DFT results

Task: estimate the HSE06 result for CdPtF6 [P-31c, no. 163].
Answer: CBM effective mass 1.41 m0

Task: estimate the r2SCAN+D3(BJ) result for AlAsSe [P21/m].
Answer: CBM effective mass 0.28 m0

Task: estimate the HSE06 result for monoclinic Cu2SiS3.
Answer: CBM effective mass 0.28 m0

Q: What does r2SCAN give for Mg2CdZnSe4 [Cm]?
A: The CBM effective mass is 0.16 m0.

Task: estimate the PBEsol result for SrAlGeH [P3m1].
Answer: CBM effective mass 0.22 m0

Q: What does r2SCAN give for TiGeO4 [P21/c, no. 14]?
A: The CBM effective mass is 1.28 m0.

Q: What does LAK give for Pb2SeTe [Cm, no. 8] (remark: doubtful)?
A: The CBM effective mass is 0.25 m0.

Q: What does LDA give for RbI (rubidium iodide) [R3m, no. 160]?
A: The CBM effective mass is 0.33 m0.
When RbI (phase not stated) is measured, the electron mass is 0.72 m_e (polaron mass, at 5 K or lower, cyclotron resonance).

Task: estimate the HSE06 result for Mg2CuInS4 [I-42m, no. 121].
Answer: CBM effective mass 0.23 m0

Task: estimate the PBEsol result for MgZrO3 (magnesium zirconate) [P4mm, no. 99].
Answer: CBM effective mass 0.43 m0

Q: What does HSE06 give for 6H-zinc sulphide?
A: The CBM effective mass is 0.20 m0.
Experiment gives ZnS (phase not stated) an electron mass of 0.28 m_e (at Γ).

Task: estimate the r2SCAN+rVV10 result for PbTi4O9 [C2, no. 5].
Answer: CBM effective mass 4.02 m0

Task: estimate the PBEsol result for MgCd4SeTe4 [R3m, no. 160].
Answer: CBM effective mass 0.08 m0

Task: estimate the HSE06 result for Y3NbO7 [Cmcm, no. 63] (remark: doubtful).
Answer: CBM effective mass 1.66 m0

Task: estimate the LDA result for C10H4Br4N2 [Cc, no. 9] (at 2 GPa).
Answer: CBM effective mass 2.53 m0

Q: What does r2SCAN+D3(BJ) give for C8H9NOS [P-1, no. 2] (at 3 GPa) (remark: doubtful)?
A: The CBM effective mass is 2.59 m0.